r²SCAN run on trigonal BiSnCu2 in #164 finished: calculated energy band gap = 0.00 eV
GGA-PBEsol run on monoclinic HgCd4O5 in #12, (100) facet, slab thickness = 9.6 Å finished: density of electronic states g(E) within roughly 0.2 eV on either side of the Fermi level = 0.315 states/eV per atom
GGA-PBEsol run on monoclinic Sn3InLa3 in #12, (001) facet, slab thickness = 14.7 Å finished: density of electronic states g(E) within roughly 0.2 eV on either side of the Fermi level = 0.627 states/eV per atom
DD-PBE0 run on WO3 in P-421m finished: calculated largest energy gap near the Fermi level = 2.792 eV, calculated occupied-unoccupied gap = 2.792 eV; vs observed: WO3 (P21/c): band gap = 2.8 eV (n-type)